Calculated properties

## cubic O₃SiSr (Pm-3m, No. 221), Ga substituting for Si (Ga_Si), 1-in-8 replacement
DFT-PBEsol results
substitution energy: 3.2 eV

## Al4HfZrC5 (Cm), Si substituting for C (site 5 of 5), 1 in 15
DFT (LDA) results
remark: doubtful: it includes the strain energy of another functional's geometry
substitution energy: 1.6 eV

## rhombohedral NiO (R-3m, No. 166), Cr substituting for Ni (Cr_Ni), 1-in-14 replacement
DFT-PBEsol results
substitution energy: -1.5 eV

## trigonal Pt₂Rh (P-3m1, No. 164), Pd substituting for Rh (Pd_Rh), biaxial ε_∥ = +1.5% in (0001) ({111} in cubic indices), 1/9 substitution
SevenNet-l3i5 (machine-learned potential) results
substitution energy: 0.0 eV